Bi₂Sr₄O (I4/mmm, No. 139) | SevenNet-0 (machine-learned potential) | Voigt–Reuss–Hill shear modulus: 13.29 GPa | E_Hill: 35.39 GPa | c11: 53.48 GPa | c12: 24.00 GPa | c13: 25.46 GPa | c33: 57.54 GPa
In2GaAlO6 (Cm) | MACE-MPA-0 (machine-learned potential) | Voigt–Reuss–Hill shear modulus: 40.36 GPa | E_Hill: 110.8 GPa
Al₅PAs₃Sb (R3m, No. 160) | SevenNet-l3i5 (machine-learned potential) | Voigt–Reuss–Hill shear modulus: 29.72 GPa | E_Hill: 76.86 GPa | c11: 105.8 GPa | c12: 40.74 GPa | c13: 38.09 GPa | c33: 111.8 GPa
monoclinic ZrO₂ | rigid-ion Morse (force field) | Voigt–Reuss–Hill shear modulus: 121.3 GPa | E_Hill: 301.6 GPa | νH: 0.243 | isotropic aggregate VP: 7.865 km/s | polycrystalline shear wave velocity: 4.580 km/s | Debye temperature ΘD from the average sound velocity: 664.5 K [measured: shear modulus 96.3 GPa (monoclinic, polycrystal, 298 K), Young's modulus 241 GPa (monoclinic), Poisson's ratio 0.3 (monoclinic, ceramic); ZrO2 (phase not stated): longitudinal speed of sound 7020 m/s (ceramic, sample density 5.70 g/cm3), transverse speed of sound 3660 m/s (ceramic, sample density 5.70 g/cm3)]
Fe₃TeO₆ (R3, No. 146) | PET-OMat-S (machine-learned potential) | Voigt–Reuss–Hill shear modulus: 49.87 GPa | E_Hill: 131.3 GPa | c11: 214.6 GPa | c12: 109.9 GPa | c13: 72.40 GPa | c33: 159.2 GPa
Al4P2AsSb (Pmm2) | GFN1-xTB (tight binding) | Voigt–Reuss–Hill shear modulus: 28.23 GPa | E_Hill: 74.53 GPa
Al₂FeLaO₆ (Fm-3m, No. 225) | PET-OMat-S (machine-learned potential) (remark: not the ground state) | Voigt–Reuss–Hill shear modulus: 84.84 GPa | E_Hill: 218.8 GPa | c11: 272.8 GPa | c12: 123.7 GPa | c44: 92.52 GPa | νH: 0.290
AlCu₇Ag₈ (P3m1, No. 156) | PET-OMat-S (machine-learned potential) | Voigt–Reuss–Hill shear modulus: 31.50 GPa | E_Hill: 85.86 GPa | c11: 146.3 GPa | c12: 93.62 GPa | c13: 71.94 GPa | c33: 172.2 GPa
rock-salt PbSe (Fm-3m) | r2SCAN+rVV10 | Voigt–Reuss–Hill shear modulus: 31.21 GPa | E_Hill: 79.00 GPa | c11: 142.7 GPa | c12: 12.93 GPa | c44: 18.19 GPa [measured: shear modulus 25.3 GPa (300 K, ultrasonic pulse-echo), Young's modulus 65.2 GPa (300 K, ultrasonic pulse-echo), C11 123.7 GPa (rock salt, 298 K), C12 19.7 GPa (rock salt, 77.4 K), C44 15.9 GPa (rock salt, 298 K)]
CrTiPb₂O₆ (P4/mmm, No. 123) | SevenNet-0 (machine-learned potential) | Voigt–Reuss–Hill shear modulus: 51.82 GPa | E_Hill: 139.6 GPa | c11: 195.2 GPa | c12: 138.2 GPa | c13: 127.8 GPa | c33: 192.7 GPa
In₆P₂AsSb₃ (Pmm2, No. 25) | PBEsol | Voigt–Reuss–Hill shear modulus: 23.72 GPa | E_Hill: 61.64 GPa | νH: 0.300 | calculated Vickers hardness (empirical relation): 3.581 GPa | isotropic aggregate VP: 3.902 km/s | polycrystalline shear wave velocity: 2.087 km/s
B3AlP2As2 (Cm) | PET-OMat-S (machine-learned potential) | Voigt–Reuss–Hill shear modulus: 81.16 GPa | E_Hill: 196.8 GPa | νH: 0.213 | calculated Vickers hardness (empirical relation): 12.26 GPa | isotropic aggregate VP: 7.682 km/s | polycrystalline shear wave velocity: 4.641 km/s
NbTaNa₂O₆ (P4/mmm, No. 123) | PBEsol | Voigt–Reuss–Hill shear modulus: 112.5 GPa | E_Hill: 284.4 GPa | c11: 455.8 GPa | c12: 73.52 GPa | c13: 73.47 GPa
diamond cubic Si | r²SCAN | Voigt–Reuss–Hill shear modulus: 69.36 GPa | E_Hill: 168.3 GPa | c11: 169.2 GPa | c12: 62.16 GPa | c44: 82.50 GPa [measured: shear modulus 63.7 GPa (300 K, sqrt(C44(C11-C12)/2) from single-crystal constants), Young's modulus 160 GPa (diamond), C11 165.8 GPa (diamond cubic, single crystal, 298 K, p-type, 410 ohm cm), C12 64 GPa (cubic, single crystal, 298 K, adiabatic), C44 80 GPa (cubic)]
MoWHf₂Si₈ (Cmm2, No. 35) | PET-OMAD-S (machine-learned potential) | Voigt–Reuss–Hill shear modulus: 96.26 GPa | E_Hill: 241.2 GPa | νH: 0.253 | isotropic aggregate VP: 5.966 km/s | polycrystalline shear wave velocity: 3.430 km/s | Debye temperature ΘD from the average sound velocity: 464.3 K
CdZnSe2 (P3m1) | PET-OMat-S (machine-learned potential) | Voigt–Reuss–Hill shear modulus: 19.17 GPa | E_Hill: 50.81 GPa | c11: 72.51 GPa | c12: 37.07 GPa | c13: 31.75 GPa | c33: 91.29 GPa